Formula  Case  Theory  Remark  Negative of the energy of occupied level 13 relative to vacuum, counted from the highest, degenerate levels grouped [eV]  Negative of the energy of occupied level 14 relative to vacuum, counted from the highest, degenerate levels grouped [eV]
gaseous Pd(PF3)2  name: bis(trifluorophosphine)palladium  G0W0@ωB97X-D3(BJ)//ωB97X-D3(BJ)  not checked against measurements  38.4  39.8